Q: What does r2SCAN meta-GGA give for an atom of nickel in place of silicon at the coherent boundary between the (001) face of C54 TiSi2 and the O-terminated (0001) face of α-quartz SiO2 (substituting on the most open Si site, one solute atom per 0.59 nm², matched at 1:1 surface cells, rotated by 0.1°, SiO2 strained by -2.9% and -3.4%, with a the shortest axis and c the longest) (remark: not checked against measurements; an idealized interface, with no sites tried inside the SiO2)?
A: The E_seg relative to a substitutional site in bulk TiSi2 (negative if bound) is -1.26 eV.

Task: estimate the r2SCAN meta-GGA result for Mo-for-Si substitution at the (131) twin interface in TiSi2 with the C54 structure (one solute atom per 0.73 nm², with a the shortest axis and c the longest) (remark: not checked against measurements; the solute relaxes over 1 Å off that site).
Answer: impurity segregation energy at the most favourable site with respect to a substitutional lattice site in bulk TiSi2 (negative = exothermic) -1.08 eV

Task: estimate the r2SCAN meta-GGA result for Mo substituting for Si at the coincidence interface of C54 TiSi2(001) with Si-terminated 3C-SiC(111) (one solute atom per 0.59 nm², matched at 3:7 surface cells, rotated by 10.7°, SiC strained by 1.6% and 1%, with a the shortest axis and c the longest) (remark: not checked against measurements; an idealized interface, with no sites tried inside the SiC).
Answer: impurity segregation energy at the most favourable site with respect to a substitutional lattice site in bulk TiSi2 (negative = exothermic) -2.80 eV